DFT results

With r2SCAN+rVV10, we obtain for Na₃Dy₂YTe₆ (C2/m) an electron effective mass along b of 0.40 m_e, an electron effective mass along the a axis of 0.40 m_e and an electron effective mass perpendicular to the ab plane of 0.63 m_e.

With r2SCAN+U, we obtain for MgZrV₂O₆ (P1) an electron effective mass at 14° from the b axis of 12 m_e, an electron effective mass at 13° from the normal to the ab plane of 23 m_e and an electron effective mass at 23° from [110] of 48 m_e.

With r2SCAN+rVV10, we obtain for TlIBr₄ (C2/c) an electron effective mass along b of 1.1 m_e, an electron effective mass me* at 16° from c of 1.1 m_e and an effective mass of electrons at an angle of 16° to the normal of the (100) plane of 1.4 m_e.

With r2SCAN+rVV10, we obtain for NpS₂I₂ (C2/m) an electron effective mass at 4° from [101] of 15 m_e, an electron effective mass along b of 17 m_e and an electron effective mass at 4° from [10−1] of 18 m_e.

Calculations on InOCl (Pmmn) with r2SCAN+rVV10 yield an electron effective mass along the a axis of 0.30 m_e, an electron effective mass along b of 0.34 m_e and a me* along c of 0.43 m_e.

With r2SCAN+rVV10, we obtain for CuAlTe2 (I-42d) an ab-plane effective electron mass of 0.45 m_e and a me* along c of 0.36 m_e.

Calculations on CaEuNCl (R3m) with r²SCAN yield an ab-plane effective electron mass of 0.69 m_e and a me* along c of 1.1 m_e.

With r²SCAN, we obtain for Na₂TiTe₃O₁₂ (C2/m) an electron effective mass at 4° from [10−1] of 0.47 m_e, an electron effective mass along b of 0.57 m_e and an electron effective mass at 23° from the normal to the ab plane of 0.64 m_e.

With r²SCAN, we obtain for LiBi₃O₄Br₂ (Amm2) an electron effective mass along b of 0.34 m_e, an electron effective mass along the a axis of 0.34 m_e and a me* along c of 5.2 m_e.

With r²SCAN, we obtain for Sr₂Pb₂GdCu₃O₈ (P4/mmm) an ab-plane effective electron mass of 0.69 m_e and a me* along c of 2.8 m_e.

Calculations on Ba₃Sb₂P (P-62m) with r2SCAN+rVV10 yield an ab-plane effective electron mass of 2.0 m_e and a me* along c of 0.078 m_e.

With r2SCAN+rVV10, we obtain for C₂H₈Mn₂N₂Se₂ (Pbca) an electron effective mass along the a axis of 3.9 m_e and a me* along c of 50 m_e.